DFT results

triclinic Ta3O4 (P-1) by r2SCAN → crystal density 11.13 g/cm3, decomposition energy ΔEd (compound minus competing phases) 70 meV per atom, crystal binding energy relative to isolated atoms 7.42 eV atom⁻¹
trigonal Ba3Ni2O4(PO4)2 (P-3m1) by r2SCAN+U → crystal density 5.04 g/cm3, decomposition energy ΔEd (compound minus competing phases) 49 meV per atom, density of states at the Fermi level 0.21 per eV per atom